DFT results

At the the RPA on formation and cohesion (on PBEsol's orbitals) level, MgPdSn (F-43m) (remark: from white Sn) shows an energy of formation from the elements within the RPA of -0.58 eV atom⁻¹.